Calculations on an O atom (bonded to 1 Ga and 2 Zn; 3.12 Å from the defect) at an O vacancy (charge 0; the missing O was bonded to 1 Ga and 3 Zn; nearest metals Zn at 1.3 Å, Zn at 1.6 Å, Zn at 1.8 Å, Ga at 2.3 Å and Zn at 3.3 Å) in a-Ga-Zn-O (cation ratio Ga:Zn = 1:5) with r2SCAN meta-GGA (remark: not checked against measurements; a learned potential made the glass; with the core hole its sign may differ) yield an initial-state O 1s core-level binding energy shift relative to the O average in the defect-free film of -0.74 eV and an O 1s binding energy shift in the initial-state approximation, relative to the same atom without the defect of 0.12 eV.
Calculations on atomic N adsorbed on bare α-quartz SiO2(0001), closed by siloxane bridges (coverage 0.70 per nm², reacted: NO (with O from the surface, on Si)) with RPBE-D3//r2SCAN+rVV10 (remark: not checked against measurements; other products may be lower) yield a ΔE_ads, reactive, from the gas phase (exothermic < 0) of -0.72 eV.
With r2SCAN on HSE06 geometries, we obtain for Fe on Al's site in α-Al2O3 (R-3c) (charge -2, spin 3/2, about C3 symmetry, nucleus: Fe with 6 O at 2.02 to 2.29 Å, part of the defect and with the most spin) a ∫(ρ↑ − ρ↓) dV over the atom's Voronoi cell of 2.793 electrons.
With r2SCAN-D4//ωB97X-D3(BJ), we obtain for the gas-phase silylation WH2Cp2 + Si2H6 → WH(SiH3)Cp2 + SiH4 (remark: not checked against measurements; a lower saddle may exist) an enthalpy of activation at 298 K (singlet pathway, from separated reactants) of 169.5 kJ/mol.
With HSE06 on r2SCAN geometries, we obtain for an In atom (bonded to 5 O; 2.95 Å from the defect) at interstitial H (charge -1; as H on metal; nearest metals Zn at 1.7 Å, Zn at 1.8 Å, In at 2.6 Å, In at 2.9 Å and Ga at 3.0 Å) in amorphous In-Ga-Zn-O (In:Ga:Zn = 5:1:6) (remark: such values missed their lab check, which had only other elements; a learned potential made the glass; usually not the lowest form at this charge) a ¹¹⁵In quadrupolar coupling constant C_Q of 347 MHz.
Calculations on the reaction Rh(PF3)* → Rh* + PF3* on Si-terminated MnP-type RhSi(011) (axes b < a < c) with rev-vdW-DF2 (remark: this method puts whole depositions too far uphill) yield a ΔE of reaction with adsorbates at infinite separation of 0.69 eV.
With PBE0-D3(BJ), we obtain for the gas-phase reaction Mo(CH2CHCH2)Cp(CO)2 → Mo(CH2CHCH2)Cp(CO) + CO (remark: the same calculation in ωB97M-V missed its lab check; a ground state's spin is unsure) an enthalpy change for the reaction at 298 K of 221.3 kJ/mol and a ΔS_reaction (T = 298 K, P = 1 bar) of 161 J/(mol K).
With G0W0 from r2SCAN + r2SCAN relaxation energies, we obtain for a nitrogen interstitial defect (N(i)) in MgO (magnesium oxide) (No. 225) (remark: a lower state may be missing; the host's gap may be too narrow; not converged with the cell's size; not checked against measurements) a (0/-1) charge transition level above the VBM of 4.63 eV.
Calculations on WCoP (No. 62) (r2SCAN structure, axes b < a < c) with LAK + Boltzmann transport with a constant mean free path (remark: the same calculation in r2SCAN missed its lab check; the mean Hall coefficient's sign depends on the scattering that is assumed; so anisotropic that a polycrystal's value can lie far from the mean) yield an ordinary low-field Hall coefficient RH for B ∥ a at 295 K (negative for electrons) of 1.57 ×10⁻¹⁰ m³/C, an ordinary low-field Hall coefficient RH for B ∥ b at 295 K (negative for electrons) of -6.49 ×10⁻¹⁰ m³/C, a weak-field ordinary Hall constant at 295 K for a c-axis field (positive if hole-like) of -1.05 ×10⁻¹⁰ m³/C and an orientationally averaged weak-field ordinary Hall coefficient at 295 K of -1.99 ×10⁻¹⁰ m³/C.
Calculations on the surface reaction RuO2_ads → RuO_ads + O_ads on Ru(0001) with 5.9 × 10¹⁴ cm⁻² of preadsorbed N (1.02 nm² cell) with rev-vdW-DF2 yield a Ru-O bond length in the transition state (breaking bond) of 2.23 Å, a ν_imag of the transition state (magnitude, slab frozen) of 174 cm^-1, a Bader charge on the adsorbate in the transition state (net) of -0.29 e and a ZPE(TS) − ZPE(reactant state) of -0.02 eV.
Calculations on the band of the bend of SiH bonded to three Si (2 modes per cell) at the reacting site after the step Si2H6(g) → Si2H5* + H* (at two bonded surface atoms (bare Si and bare Si)) on otherwise hydrogen-terminated Si(110) surface (1.3 nm² cell) with DFT (PBEsol) (remark: not checked against measurements; the product may have lower forms) yield a per-cell infrared absorption intensity for light polarized normal to the surface of 1.1 km/mol.
Calculations on adsorbed H2O on β-Si3N4(0001) with surface densities of 6.0 nm⁻² OH and 6.0 nm⁻² NH (coverage 0.67 per nm², intact) with ωB97M-V//r2SCAN+rVV10 (remark: not checked against measurements; the surface is metastable, as it has a lower form) yield an Ead (negative values indicate attraction to the surface) of -0.58 eV.
With r2SCAN meta-GGA, we obtain for a Zn atom (with a share of the trapped electrons; neighbours O at 1.93, 1.95 and 2.08 Å; nearest metal Zn at 2.44 Å; 1.69 Å from the defect) at an O vacancy holding one H (charge -1; as H on metal; the missing O was bonded to 4 Zn; nearest metals Zn at 1.3 Å, Zn at 1.7 Å, Zn at 1.7 Å, Zn at 2.8 Å and In at 3.3 Å) in a-In-Zn-O (cation ratio In:Zn = 1:3) (remark: not checked against measurements; a learned potential made the glass; it may ionize in a larger cell; metals trap two of the electrons, and in HSE06 such forms are almost never as stable as charge +1; includes a lasting rearrangement of the glass; without the cell's charged background, about 0.2 eV higher per unit of positive charge; with the core hole its sign may differ) an initial-state Zn 1s core-level binding energy shift relative to the Zn average in the defect-free film of 0.50 eV and a Zn 1s binding energy shift in the initial-state approximation, relative to the same atom without the defect of 0.58 eV.
With LAK on r2SCAN geometries, we obtain for an O atom (neighbours Ga at 1.94 Å (which has 5 O), Zn at 2.06 Å (4 O), In at 2.25 Å (5 O), In at 2.31 Å (5 O); 2.73 Å from the defect) at an O vacancy holding one H (charge +1; as H on metal; the missing O was bonded to 3 In and 1 Zn; nearest metals Zn at 2.0 Å, In at 2.0 Å, In at 2.7 Å, In at 3.1 Å and Ga at 3.3 Å) in a-InGaZnO4 cooled at a rate of 3 × 10¹² K/s (remark: such values missed their lab check; a learned potential made the glass) an electric quadrupole coupling constant C_Q of the O-17 nucleus of -2.84 MHz and an electric-field-gradient (EFG) asymmetry η of 0.62.
Calculations on vacancy-compensated P42/nmc ZrO2 with 12.5 cation% La and 3.12% of the O sites empty (dopants filling adjacent cation layers in sequence, layer normal along c of the polar phase) (stress-free, Zr28La4O62 cell) with r2SCAN meta-GGA (remark: not checked against measurements; the tetragonal cell is distorted, and is tetragonal only on average) yield a shortest edge length of the pseudo-cubic unit cell of 5.164 Å, a middle pseudocubic lattice parameter of 5.217 Å and a largest of the three pseudocubic cell lengths of 5.224 Å.
With ωB97M-V/C-PCM//B3LYP-D4 with no outer waters and a literature proton hydration energy, we obtain for the aqueous equilibrium NH3OH⁺ ⇌ NH2OH + H⁺ (ligand, in any protonation state: hydroxylamine) (remark: the same calculation in ωB97M-V/SMD missed its lab check) an ionisation constant pKa at 25 °C of -1.7.
Calculations on W on Si's site in 3C-SiC (F-43m) (charge +2) with r2SCAN meta-GGA yield a W self-force constant (same in all directions) of 39.5 eV/Å².
Calculations on one impact of a neutral 25 eV F atom on adsorbate-free Mo(110) (incident along the normal, on a line that passes 0.87 Å from Mo at the top and 0.84 Å from Mo 2.1 Å below the top, slab at 0 K) with r2SCAN molecular dynamics (remark: one trajectory, not a mean) yield an E_kin of the remaining atoms at the final time step (326 fs) of 4.53 eV, a rise in the system's potential energy when the run ends at 326 fs of 5.59 eV and an energy lost to the surrounding solid (modeled as damping) by the end of the simulation at 326 fs of 4.85 eV.
With HSE06 hybrid DFT, we obtain for Sn on Ga's site in β-Ga2O3 (C2/m) (on the 4i site with 6 O neighbours at a mean 2.00 Å, with the pure elements as reservoirs) (remark: not checked against measurements) a formation energy (EF = Eg/2) of 0.26 eV, a q minimizing the formation energy E_f(q) at EF = Eg/2 above the VBM of 1 e and a defect formation energy ΔHD,q (q = +1, EF = EV) of -1.85 eV.
Calculations on dissociation of adsorbed SiBrI3 into SiI3* and Br* on Si-terminated Mo3Si(110) with r2SCAN+rVV10//rev-vdW-DF2 (remark: not checked against measurements) yield a ΔE of reaction with adsorbates at infinite separation of -0.36 eV.
Calculations on alpha-tantalum with PBEsol + Boltzmann transport with electron-phonon scattering (remark: the same calculation in r2SCAN missed its lab check on Hall coefficients for a constant mean free path) yield a 295 K ordinary Hall coeff. (low field, − for electrons, + for holes) of 0.926 ×10⁻¹⁰ m³/C and a phonon-limited Hall mobility μH at 295 K of 7.6 cm²/(V s).
With a mean-field microkinetic model on r2SCAN+rVV10//rev-vdW-DF2 (worse than guessing on published processes), we obtain for the Ni-terminated Ni2Si(100) surface (δ phase, cell edges b < a < c) dosed with Ni(PF3)4 and then SiH2I2 during thermal ALD of Ni2Si (doses: 10 Pa for 2 s then 100 Pa for 10 s, with 5 s purges) (remark: this model missed its lab check; growth from the precursor alone may be false; some by-products' volatility is assumed; saturation is unsure, as dense layers rebuild the surface; unlimited, CVD-like growth from an endless supply of gas, off the film's composition) a net Ni loading per cycle at T = 400 °C of 0.92 atoms/nm² and a net Si loading per cycle at T = 400 °C of 1.8 atoms/nm².
With transition-state theory on r2SCAN+rVV10, we obtain for the reaction [C4H9O3P]H* + MoCl5 → [C4H9O3P]MoCl4* + HCl at a full inhibitor layer of butylphosphonic acid (bound by BuPO3H2 + OH* → PC4H10O3* + H2O; 4.7 per nm²), less one molecule per cell, on OH-terminated amorphous Ta2O5 (4.7 OH nm⁻²) (1.27 nm² cell, gas at 10 Pa) (remark: not checked against measurements; from a constrained structure, not a true saddle; one patch of a glass that a learned potential made; the products lie above the transition state; the reference layer relaxed to a lower form; the slab has a lower form; with estimated vibrations) an Arrhenius activation energy of the reaction from the adsorbed state at 400 °C of 0.53 eV, a log10 of the frequency factor for reaction of the adsorbed molecule in s⁻¹ at 400 °C of 13.2, a log10 of the forward rate constant from the adsorbed state (s⁻¹) at 400 °C of 9.2 and a log10 of the reaction probability at 400 °C of -0.3.
Calculations on a Pca2_1 Hf0.5Zr0.5O2 (100) slab in vacuum (6 cation layers) (polar axis c, Hf and Zr in alternate planes, with 1 × (O replaced by 2 F) on each face per 26 Å² cell) with PBEsol on r2SCAN+rVV10 geometries (remark: not checked against measurements) yield a surface energy σ (mean of both faces, relative to the crystal and free HF and H2O at 0 K) of 0.01 J/m^2, a total energy referenced to the monoclinic (P21/c) bulk crystal and isolated HF and H2O at T = 0 K of 57.0 meV per cation, a polymorph energy of the bulk from which the slab was cut, measured from the monoclinic (P21/c) bulk of 55.2 meV per cation, a total-energy change per oxygen atom of the bare film replaced by 2 F, with uptake of HF and release of H2O (exothermic if negative) of -2.447 eV and a ΔE_vac (P+ surface minus P− surface) of -0.18 eV.
With ωB97M-V//ωB97X-D3(BJ), we obtain for the dissociative attachment process e + WO2S → O⁻ + WOS in the gas phase (remark: not checked against measurements; a ground state's spin is unsure; spin-contaminated) a thermodynamic energy threshold E_thr at 0 K of 4.78 eV.
Calculations on randomly distributed substitutional Zr on Al sites in Al3Zr (zirconium trialuminide) (No. 139) (D023 structure, 12.0 per 100 lattice sites, or 16% of the Al sites) with r2SCAN on PBEsol geometries yield an approximate percentage of the projected density of states at EF on Zr atoms of 88 % and an approximate percentage of the projected density of states at EF on Al atoms of 12 %.
With r2SCAN meta-GGA, we obtain for F on O's site in amorphous In2O3 (charge +1, as a fluoride ion, with F bonded to In at 2.17 Å, In at 2.26 Å, In at 2.28 Å) (remark: a learned potential made the glass) a highest harmonic wavenumber of the defect with the host atoms frozen of 392 cm^-1 and a net Bader charge of that fluorine atom of -0.80 e.
With HSE06 hybrid DFT, we obtain for an O2_i molecule in a-In-Ga-Zn-O at an In:Ga:Zn atomic ratio of 1:1:4 (at a site beside a void where it rests at charge 0 as a triplet O2 molecule, with O bonded to no metal, and O bonded to Zn at 2.30 Å) (remark: a learned potential made the glass; not checked against measurements, and a related check on crystals missed; one site in one model; includes a lasting rearrangement of the glass) an effective correlation energy U of 0.30 eV.
With CCSD(T)//ωB97X-D3(BJ), we obtain for the gas-phase dissociative electron attachment e⁻ + V(OH)3 → V(OH)2 + OH⁻ (remark: not checked against measurements) a thermodynamic energy threshold E_thr at 0 K of 2.21 eV.
With HSE06 (relaxed in HSE06), we obtain for H interstitial in amorphous In-Ga-Zn-O (In:Ga:Zn = 3:1:2) (mean over sites) (remark: a learned potential made the glass; not checked against measurements; some of its traps are shallow in r2SCAN, and may ionise in a larger cell) a hydride-to-hydroxyl conversion energy at charge -1 with two electrons trapped beside the OH of -0.26 eV.
Calculations on gaseous TeMe2 (name: dimethyltellurium) with r2SCAN-D4//ωB97X-D3(BJ) (remark: not checked against measurements; the ion is at best metastable) yield an electron affinity (adiabatic) of -0.27 eV and an anion VDE of 0.46 eV.
Calculations on the reaction [C2H3O2]* + Ru(EtCp)2 → EtCp* + [C2H3O2]Ru(EtCp)* (Ru(EtCp)2 = bis(ethylcyclopentadienyl)ruthenium) at a full inhibitor layer of acetic acid (bound by AcOH + OH* → C2H3O2* + H2O; 6.7 per nm²), less one molecule per cell, on amorphous HfO2 with 6.7 OH per nm² (1.19 nm² cell, gas at 10 Pa) with transition-state theory on ωB97M-V//r2SCAN+rVV10 (remark: not checked against measurements; from a constrained structure, not a true saddle; one patch of a glass that a learned potential made; with estimated vibrations) yield a log10 of the forward rate constant from the adsorbed state (s⁻¹) at 250 °C of -32.8.